{"compound": "aqueous Ga(OH)2(H2O)-NH2", "system": "before any attack on the bond shown by the dash", "method": "B3LYP-D4/C-PCM", "Ga(central)–N(leaving) bond length [Å]": 2.020}